Calculated properties

## NiAl (No. 221), Mo impurity, Δμ_i ≤ 0 and vacancy E_f ≥ 0 as the only bounds on the rich limits, no limits from other compounds
DFT-r2SCAN results
remark: this method missed its lab check; this route is in doubt
activation energy for Ni-vacancy-mediated diffusion at equilibrium under Ni-rich conditions, referenced to the most stable site: 4.60 eV
equilibrium activation energy Q for diffusion via Ni vacancies in the Al-rich limit, measured from its lowest-energy site: 2.71 eV